Al1 In1 O3 (R32, rhombohedral) by DFT (PBEsol) -> Voigt–Reuss–Hill shear modulus 89.55 GPa, VRH Young's modulus 233.9 GPa, C11 353.9 GPa, C12 170.1 GPa, C13 120.9 GPa
Ga8P4As3Sb (P3m1) by GFN1-xTB (tight binding) -> Voigt–Reuss–Hill shear modulus 26.63 GPa, VRH Young's modulus 69.98 GPa, C11 97.46 GPa, C12 56.36 GPa, C13 31.23 GPa, C33 132.6 GPa
Ge8 In1 Mg3 (R-3m, rhombohedral) by MACE-MPA-0 (machine-learned potential) -> Voigt–Reuss–Hill shear modulus 16.62 GPa, VRH Young's modulus 44.56 GPa, C11 71.66 GPa, C12 30.86 GPa, C13 35.35 GPa, C33 74.19 GPa
C3 Ta3 W2 Zr1 (P3m1, trigonal) by PET-OMat-S (machine-learned potential) (remark: doubtful: the cell is unstable against strain in DFT) -> Voigt–Reuss–Hill shear modulus 110.7 GPa, VRH Young's modulus 286.6 GPa, C11 421.1 GPa, C12 126.8 GPa, C13 139.6 GPa, C33 439.7 GPa